First-principles data

compound  symmetry  system  theory  result
magnesium tungstate (MgWO₄)  #63  -  DFT (PBEsol)  lowest zone-centre optic mode frequency (negative when imaginary) 85.83 cm⁻¹; lattice thermal conductivity (κxx + κyy + κzz)/3 at 300 K 6.257 W/m-K; average lattice thermal conductivity of the isotopically pure crystal at 300 K 6.311 W/m-K
delafossite PdCoO2  R-3m  +1.5% uniaxial strain along [1-100]  hybrid DFT (HSE06)  lowest zone-centre optic mode frequency (negative when imaginary) 171.4 cm⁻¹